Calculated properties

## Zn2AgSc [Fm-3m, cubic], neutral point defect V(Ag), 32-atom simulation cell
r²SCAN results
mean outward shift of the defect site's first shell of neighbours: -0.100 Å
largest shift of a host atom: 0.100 Å

## Cd2Mg2STe3 [Pm, monoclinic]
mTASK results
computed widest gap near the Fermi level: 2.859 eV
computed gap between filled and empty levels: 2.859 eV

## TiYO3 [R3c, rhombohedral]
MS1 results
density of states within about 0.4 eV of the Fermi level: 0.119 states/eV per atom
spin polarisation near the Fermi level: 98.76 %
largest spin moment on one atom: 0.849 μB
energy of mixing from Ti2O3 and Y2O3 in the R-3c structure: 2.503 meV/atom
experimental value: TiYO3 (Pnma): ordered moment 0.77 μB (powder, for Ti, low temperature, neutron diffraction)

## Sc2S3 [Fddd], (010) surface, 7.7 Å film
PBEsol results
electron affinity: 4.45 eV